Compound	Space group	Case	Functional	Density of electronic states g(E) within roughly 0.2 eV on either side of the Fermi level [states/eV per atom]	DOS spin polarization near E_F [%]	Highest spin moment of any atom [μB]
CaIrO3	R-3	(0001) surface, 19.4 Å film	HSE06	0.100	-100	0.587